ZrPdSn in Pnma, (010) surface, 4.5 Å film by vdW-DF3-opt2 => theoretical band gap 0.00 eV
SrCu3Ge2 in C2/m, (100) surface, 7.1 Å film by GGA-PBEsol => theoretical band gap 0.00 eV
La2WN4 in Fddd, (001) surface, 13.1 Å film by HSE => theoretical band gap 2.16 eV
Sc4Ag2CuAl in R-3m, (11-20) surface, 9.5 Å film by HISS => theoretical band gap 0.00 eV
cubic V$_3$P in Pm$\bar{3}$n, No. 223 by PBEsol+DMFT => theoretical band gap 0.00 eV
rhombohedral K$_3$Ag$_3$As$_2$ in R$\bar{3}$m, No. 166 by r²SCAN => theoretical band gap 1.38 eV
rhombohedral Ga$_5$N$_2$PAs$_2$(11$\bar{2}$0) surface in R3m, No. 160, 5.5 Å film by HSE (remark: doubtful: the cell's symmetry or starting geometry may have kept it from a lower structure) => theoretical band gap 1.25 eV
monoclinic Ca$_3$Pd$_2$Au$_7$(100) surface in C2/m, No. 12, 9.0 Å film by HSE => theoretical band gap 0.00 eV